Ge+Ti co-substituted ZrO$_2$ with the tetragonal P42/nmc structure (cation-site fractions: 3.12% Ge, 3.12% Ti), unstressed, disorder represented by a single Zr$_{30}$GeTiO$_{64}$ quasirandom cell; PBEsol (remark: not checked against measurements); shortest edge of the pseudocubic cell 5.058 Å; middle edge of the pseudocubic cell 5.063 Å; longest edge of the pseudocubic cell 5.179 Å